First-principles data

Within r2SCAN, CaPtGa2O5 (space group Pccn) is found to have a formation energy per atom of -1.96 eV/atom.
Cu₄MgO₃ (space group P1̄) was studied in r2SCAN, where its formation energy per atom equals -0.94 eV/atom.
InGaSe₃ (space group Cc) was studied in r2SCAN+rVV10, where its formation energy per atom equals -0.69 eV/atom.
Within r2SCAN+U, Pt₂CrTiO₆ (space group Cmmm) is found to have a formation energy per atom of -1.66 eV/atom.